Compound  Symmetry  Case  Functional  Remark  Result
tetragonal RuCo$_{2}$NiSi$_{8}$  P4/mmm  (001) plane strained biaxially by +1%  HSE06  doubtful  density of states within about 0.4 eV of the Fermi level 0.264 states/eV per atom
orthorhombic Mg$_{3}$Y$_{6}$Cu$_{2}$Ni  Cmmm  (010) plane strained biaxially by +1%  r²SCAN+rVV10  -  density of states within about 0.4 eV of the Fermi level 0.699 states/eV per atom; energy relative to the unstrained cell 1.156 meV/atom; mean in-plane stress, positive in tension 0.782 GPa
δ-WN  P-6m2  -  HSE12s  -  density of states within about 0.4 eV of the Fermi level 0.451 states/eV per atom
rhombohedral Sr$_{2}$Rh$_{3}$Mg  R$\bar{3}$m  -  rev-vdW-DF2  doubtful: the average over energy may be far from the value at the Fermi level itself, and can even change the other way  density of states within about 0.4 eV of the Fermi level 0.950 states/eV per atom
orthorhombic ZrRu$_{3}$O$_{8}$  Immm  -  r2SCAN  -  density of states within about 0.4 eV of the Fermi level 0.613 states/eV per atom
orthorhombic RuC$_{2}$  Immm  -  LDA  -  density of states within about 0.4 eV of the Fermi level 0.425 states/eV per atom
orthorhombic Au$_{3}$SnBiSb  Cmcm  -  HSE06  -  density of states within about 0.4 eV of the Fermi level 0.388 states/eV per atom; highest zone-centre vibration of the computed cell 143.4 cm⁻¹
orthorhombic Ta$_{2}$Mn$_{2}$IrRh$_{3}$  Fmmm  -  r2SCAN  doubtful: it relaxed to a cell whose proportions differ from the given one's by over 8%  density of states within about 0.4 eV of the Fermi level 0.486 states/eV per atom; spin polarisation near the Fermi level -55.07 %; shear modulus (Hill average) 96.92 GPa; Young's modulus (Hill average) 255.2 GPa; highest zone-centre vibration of the computed cell 249.1 cm⁻¹; largest spin moment on one atom 3.816 μB
orthorhombic ScCoNi$_{2}$B$_{2}$  Cccm  -  MS-B86bl  -  density of states within about 0.4 eV of the Fermi level 0.401 states/eV per atom
Y6Co4NiPd  I4/mmm  -  PBEsol  -  density of states within about 0.4 eV of the Fermi level 0.617 states/eV per atom; spin polarisation near the Fermi level -5.19 %; largest spin moment on one atom 0.719 μB
orthorhombic TaNbCo$_{4}$B$_{4}$  Cmmm  -  HSE06  -  density of states within about 0.4 eV of the Fermi level 0.320 states/eV per atom; shear modulus (Hill average) 210.1 GPa; Young's modulus (Hill average) 516.2 GPa; highest zone-centre vibration of the computed cell 628.5 cm⁻¹; energy of mixing from NbCo2B2 and TaCo2B2 in the I4/mmm structure -0.790 meV/atom; Poisson's ratio (Hill average) 0.228
Ti2Au2InGa3  Fmmm  -  HSE06  -  density of states within about 0.4 eV of the Fermi level 0.402 states/eV per atom; shear modulus (Hill average) 48.17 GPa; Young's modulus (Hill average) 127.8 GPa; highest zone-centre vibration of the computed cell 265.5 cm⁻¹; energy of mixing from TiAuIn2 and TiAuGa2 in the P4/mmm structure 29.47 meV/atom; Poisson's ratio (Hill average) 0.327
monoclinic MgHf$_{2}$  C2/m  -  HSE06  -  density of states within about 0.4 eV of the Fermi level 0.441 states/eV per atom; highest zone-centre vibration of the computed cell 244.1 cm⁻¹
orthorhombic MgZrNi$_{2}$  Immm  -  r²SCAN+rVV10  -  density of states within about 0.4 eV of the Fermi level 0.712 states/eV per atom
monoclinic In$_{3}$S$_{2}$  C2/m  -  r2SCAN  -  density of states within about 0.4 eV of the Fermi level 0.171 states/eV per atom; highest zone-centre vibration of the computed cell 240.7 cm⁻¹
trigonal Mg$_{3}$Cu$_{3}$S$_{4}$Te$_{2}$  P3m1  at 1 GPa  r2SCAN  -  density of states within about 0.4 eV of the Fermi level 0.562 states/eV per atom